Calculated properties

Crystal  Space group  Theory  Heat of formation [eV atom⁻¹]
MnSn(OH)6  R-3  r²SCAN+rVV10  -1.41